First-principles data

DFT (LDA) predicts that trigonal Hf2SSe2Te (P3m1) (-1.2% biaxial strain in the (0001) plane) has a density of states within about 0.2 eV of the Fermi level of 0.213 states/eV per atom.